rigid-ion Morse (force field) run on SnTiBa2O6 in No. 225 finished: energy of mixing from BaTiO3 and BaSnO3 in the Pm-3m structure = -4.993 meV/atom